Al6PAs5 (Cm, No. 8), Sn-on-As substitution (Sn_As) (site 3 of 5), sublattice concentration 1/10; DFT-LDA; cell parameter a 20.92 Å; unit cell dimension b 3.971 Å; length of lattice vector c 6.906 Å; mean dopant-site bond length (CN = 4) 2.583 Å; change in cell volume per atom 2.208 %
ZrNi4Zn (F-43m, No. 216), neutral Zr vacancy (V_Zr), supercell size: 24 atoms; r²SCAN; density of states N(E) averaged over approximately EF ± 0.4 eV 0.699 states/eV per atom
ScNbSe4 (P2/m, No. 10); PBE+D3(BJ); cell parameter a 5.888 Å; unit cell dimension b 3.571 Å; length of lattice vector c 6.320 Å; density 5.671 g/cm3; mean nearest-neighbour distance 2.592 Å; conventional-cell β 90.49 °
Mg5ZnO6 (100) surface (C2/m, No. 12), 9.0 Å thin film; PW91 (remark: doubtful: it includes the strain energy of another functional's geometry); surface formation energy 2.28 J/m2